Formula  Space group  System  Method  Remark  Result
AlCu2La  R-3m  -  LAK  -  volume 21 Å³ per atom
STeZn2  P3m1  +2% uniaxial strain along [11-20]  Stillinger-Weber (force field)  without LO-TO splitting  highest zone-center phonon frequency 440 cm⁻¹
Ag4Bi3InSb4  Pm  on the lattice of Ag4InSn3Sb4  DFT-PBEsol  -  density of states within about 0.4 eV of the Fermi level 0.410 states/eV per atom
Ga5NAs4  I-4  -  optB88-vdW  doubtful: the gap is so narrow that the bands may be inverted  hole mass (harmonic mean over directions) 0.052 m_e
IrRh  P4/mmm  -  vdW-DF  -  resistivity times mean free path, ρλ (in the basal plane) 3.711 10⁻¹⁶ Ω m²; resistivity times mean free path, ρλ (along c) 3.972 10⁻¹⁶ Ω m²
Mo2Nb2Ru  I4/mmm  -  HSE03  -  calculated band gap 0.0 eV
NNi2OZr6  C2/m  -  hybrid DFT (HSE06)  -  volume 16 Å³ per atom
MoN6W5  P-6m2  -  DFT-PBEsol  -  volume 10 Å³ per atom
Ag2HgSSiTe3  Cm  -  MS-B86bl  -  formation energy -0.2 eV per atom
SnSi7  Cmm2  -  DFT (r2SCAN)  -  lattice constant a 3.929 Å; lattice constant b 9.522 Å; lattice constant c 9.792 Å; density 2.858 g/cm³; mean distance to the nearest neighbour 2.385 Å
YHfB4  P6/mmm  1 + 1 superlattice  DFT (r2SCAN)  -  resistivity at 300 K 8 μΩ cm
Al2Co6YZr3  R3m  -  PET-OMat-S (machine-learned potential)  -  transverse speed of sound in a polycrystal 2.972 km/s; elastic Debye temperature 403.6 K